Computed values

* V_As defect in the vicinity of the interface between Al2O3 and the In-terminated (001) surface of InAs, 8.2 Å into the InAs from interface 2, the lower cation-terminated (001) face of InAs against Al2O3, at a site bonded to 4 In: TASK (remark: one site in one model; the same calculation in HSE06 missed its lab check) transition level above valence band of InAs (+1/-1) 0.44 eV
* V_As defect in the vicinity of the interface between HfO2 and the In-terminated (001) surface of InAs, site 5.0 Å inside InAs from interface 1, where the upper (001) face of InAs, terminated by cations, meets HfO2, with 4 In nearest neighbours: HISS (remark: one site in one model; one charge is only metastable; the defect moves or rebonds away from this site; not converged with the cell's size; the same calculation in HSE06 missed its lab check) transition level above valence band of InAs (-1/-3) 1.23 eV, transition level above valence band of InAs (-2/-3) 1.12 eV